{"compound": "GaCu2LaGe", "space_group": "P4/nmm, No. 129", "method": "DFT (r2SCAN)", "absorption of a small sphere in water (400 to 700 nm) [μm²/μm³]": 19, "absorption of a small sphere in water (700 to 1350 nm) [μm²/μm³]": 7.8}
{"compound": "Cu6CaAs4", "space_group": "I4/mmm, No. 139", "method": "DFT (r2SCAN)", "absorption of a small sphere in water (400 to 700 nm) [μm²/μm³]": 17, "absorption of a small sphere in water (700 to 1350 nm) [μm²/μm³]": 11}
{"compound": "Au4Hf", "space_group": "I4/m, No. 87", "method": "DFT (r2SCAN)", "absorption of a small sphere in water (400 to 700 nm) [μm²/μm³]": 13, "absorption of a small sphere in water (700 to 1350 nm) [μm²/μm³]": 3.2}
{"compound": "Pd2RhHf", "space_group": "P4/mmm, No. 123", "method": "DFT (r2SCAN)", "absorption of a small sphere in water (400 to 700 nm) [μm²/μm³]": 6.7, "absorption of a small sphere in water (700 to 1350 nm) [μm²/μm³]": 5.2}
{"compound": "Sn6AgNi", "space_group": "R-3, No. 148", "method": "DFT (r2SCAN)", "absorption of a small sphere in water (400 to 700 nm) [μm²/μm³]": 7.9, "absorption of a small sphere in water (700 to 1350 nm) [μm²/μm³]": 1.9}
{"compound": "In2RhCaBa", "space_group": "P4/mmm, No. 123", "method": "DFT (r2SCAN)", "absorption of a small sphere in water (400 to 700 nm) [μm²/μm³]": 19, "absorption of a small sphere in water (700 to 1350 nm) [μm²/μm³]": 7.9}
{"compound": "Sn8NiY4", "space_group": "Pmm2, No. 25", "method": "DFT (r2SCAN)", "absorption of a small sphere in water (400 to 700 nm) [μm²/μm³]": 15, "absorption of a small sphere in water (700 to 1350 nm) [μm²/μm³]": 5.6}
{"compound": "Mg6Au10Zn", "space_group": "P-31m", "method": "DFT (r2SCAN)", "absorption of a small sphere in water (400 to 700 nm) [μm²/μm³]": 15, "absorption of a small sphere in water (700 to 1350 nm) [μm²/μm³]": 1.9}